Calculated properties

Crystal; Space group; Theory; Shear modulus [GPa]; Young's modulus [GPa]
InIr2LaN; Cmcm, no. 63; r2SCAN; 34; 95